compound	symmetry	functional	result
Cs₂Mo₃O₉(SeO₃)	P6₃, No. 173	r²SCAN	electron eff. mass (ab plane) 5.9 m_e
SrCuAg intermetallic	P-6m2, No. 187	r²SCAN	electric field gradient (EFG) Vzz at strontium nuclei -1.89 ×10²¹ V/m²; η of the EFG at Sr 0.00; Sr quadrupolar coupling constant CQ (absolute value) 13.9 MHz; highest-frequency Sr NQR line 2.32 MHz; electric field gradient (EFG) Vzz at copper nuclei 4.19 ×10²¹ V/m²; η of the EFG at Cu 0.00
PaOSeI	R3m, No. 160	r2SCAN shifted to the HSE06 gap + SOC	calculated optical absorption onset relative to Eg 0.15 eV; lowest photon energy with direct absorption coefficient α_dir ≥ 10 μm⁻¹ 1.84 eV; direct-transition absorption coefficient α(589 nm) 18 per μm; maximum theoretical PV efficiency for a 0.5-micrometer-thick absorber (direct absorption only) 27.9 %
Tl2BaNb2O7	C2/m	r2SCAN+rVV10	Tl 6s orbital occupancy per atom 1.8; thallium 6s band centre (filled states only, valence band top at zero) -3.19 eV; Tl 6p orbital occupancy per atom 0.6; thallium 6p band centre (filled states only, valence band top at zero) -3.41 eV; Ba 5p orbital occupancy per atom 5.9; barium 5p band centre (filled states only, valence band top at zero) -10.54 eV
lanthanum iridium gold germanide (LaIrAuGe₂)	P4/nmm, No. 129	r²SCAN	(ρλ)_max (worst transport axis) 21.4 ×10⁻¹⁶ Ω m²
bismuth magnesium vanadium oxide (BiMgVO₅)	P2₁/c, No. 14	r²SCAN	energy spacing of the two uppermost valence bands 0.00 eV
MgCrRh6	P4/mmm	r²SCAN	net magnetic moment μ 0.0 μB/atom
KInS2	C2/c	r2SCAN+rVV10	energy above the hull (EAH) 0.0 meV atom⁻¹; atomization energy per atom 3.59 eV atom⁻¹; crystallographic density Dx 3.27 g/cc
ZrIr intermetallic	Pnma, No. 62	r²SCAN	Zr–Ir nearest-neighbor distance 2.64 Å
V₅Mn₄Pd intermetallic	P4/mmm, No. 123	r²SCAN	unscreened Drude plasma energy 4.28 eV; lowest volume plasmon energy Ep 11.67 eV; solar absorptance of an opaque sample 43 %; daylight transmittance of a 10 nm film 25 %; bandwidth of hyperbolic dispersion 0.00 eV; mean ε2 over 800–2500 nm (interband only, no Drude term) 32
rubidium thorium chloride (Rb₂ThCl₈)	C2/m, No. 12	r2SCAN+rVV10 shifted to the HSE06 gap	lowest photon energy with direct absorption coefficient α_dir ≥ 1 μm⁻¹ 4.48 eV; calculated optical absorption onset relative to Eg 0.13 eV; lowest photon energy with direct absorption coefficient α_dir ≥ 10 μm⁻¹ 4.72 eV; direct-transition absorption coefficient α(589 nm) 0.00 per μm; maximum theoretical PV efficiency for a 0.5-micrometer-thick absorber (direct absorption only) 0.0 %
strontium silver magnesium chloride (SrAg₂MgCl₆)	R3, No. 146	r2SCAN+rVV10	energy above the hull (EAH) 53 meV atom⁻¹; atomization energy per atom 3.56 eV atom⁻¹; crystallographic density Dx 3.66 g/cc